We ran r2SCAN on vacancy-assisted lanthanum migration in hexagonal Ta$_2$AlC (space group P6$_3$/mmc) (occupying the Al lattice site, associated with a missing Al atom) (remark: in the lowest pair an atom of Ta has filled the Al vacancy and left its own site empty) and found that its magnetic moment of La (in the lowest state) is 0 μB, its relaxation volume (in the lowest state) is 12.7 Å³, its shortest La-C distance (in the lowest state) is 2.71 Å, its shortest La-Ta distance (in the lowest state) is 2.80 Å and its shortest La-Al distance (in the lowest state) is 2.98 Å.